DFT results

* B2 CoAl (Pm-3m), +1.6% biaxial strain in the (001) plane: LDA DOS within ~0.2 eV of E_F 0.470 states/eV per atom, mean carrier speed at the Fermi energy 3.121 10⁵ m/s, direction-averaged ω_p 4.080 eV, intraband plasma energy for polarisation parallel to the basal plane 4.153 eV, c-axis unscreened plasma energy 3.928 eV, ⟨ρλ⟩ (orientational average) 15.98 10⁻¹⁶ Ω m²
* NaCl-type SnAs, at 1.5 GPa: optB88-vdW DOS within ~0.2 eV of E_F 0.345 states/eV per atom, mean carrier speed at the Fermi energy 13.94 10⁵ m/s
* NbMoN2 (Imm2), on the lattice of WMoN2: PBEsol DOS within ~0.2 eV of E_F 0.343 states/eV per atom, mean carrier speed at the Fermi energy 5.355 10⁵ m/s, direction-averaged ω_p 5.232 eV, ⟨ρλ⟩ (orientational average) 10.29 10⁻¹⁶ Ω m²
* Pt2Si (I4/mmm): r2SCAN DOS within ~0.2 eV of E_F 0.236 states/eV per atom, mean carrier speed at the Fermi energy 11.19 10⁵ m/s